First-principles data

Within r2SCAN, Mo3MnB3 in Cmcm is found to have an elastic constant C44 of 175 GPa, an elastic constant C55 of 228 GPa and an elastic constant C66 of 224 GPa.